Task: estimate the r2SCAN meta-GGA result for tetragonal Nb<sub>14</sub>MoGa (space group P4/mmm).
Answer: resistivity times mean free path along worst axis 7.89 ×10⁻¹⁶ Ω m²